Computed values

Task: estimate the DFT-HSE06 result for the Zr 3d5/2 XPS peak of MnP-type TeZr.
Answer: binding energy below the Fermi energy 178.55 eV